DD-r2SCAN gives Te at a substitutional site in diamond cubic Si in Fd-3m (lowest-energy configuration for each charge state) a one third of the trace of the isotropic elastic dipole tensor, Tr(P)/3, in the +2 charge state with the Fermi energy at the valence-band edge (positive if the defect expands the lattice) of 8.4 eV.
PBEsol gives substitutional vanadium on the Ni site in CsCl-type NiAl (remark: not checked against measurements) an elastic dipole P, with Pij = P δij (positive for expansion of the host) of 6.4 eV.